HSE run on GaSF, Sn_Ga center in a sheet, site fraction 1/12 (remark: doubtful) finished: VBM depth below vacuum = 6.99 eV
MS-B86bl run on rock salt yttrium nitride (No. 225), Sc_Y center, site fraction 1/16 (remark: doubtful: it includes the strain energy of another functional's geometry) finished: substitution energy = 0.03 eV
r²SCAN+SOC run on Sn3Ge2 (Cm), In substituting for Ge (next to 3 Ge and 1 Sn), 1 in 12 finished: N(E) within ~0.4 eV of E_F = 0.140 states/eV per atom
HISS run on GdSi, (010) film, about 8 Å thick, with La for the outermost Gd finished: net spin moment = 2.01 μB per atom